DFT results

Q: What does MACE-MPA-0 (machine-learned potential) give for In₂BiLaO₆ (space group P-3m1, No. 164)?
A: The mean atomic volume is 16 Å³/atom.